First-principles data

1. uncovered (111) face of iridium, surface Ir atom (bonded to 9 Ir, and to P of the adsorbate; 0.1 Å above the adsorbate-free surface's top heavy atom) beside intact adsorbed PH3, areal coverage of 0.98 per square nanometer: RPBE ΔSCF on r2SCAN+rVV10 geometries (remark: its lab check passed, but had no case like this; at best metastable, as a reacted form is lower) Ir 4f7/2 core-level binding energy (CLBE, Fermi-level reference, aligned to one measured peak) 60.71 eV, XPS chemical shift of Ir 4f7/2 from the substrate component -0.10 eV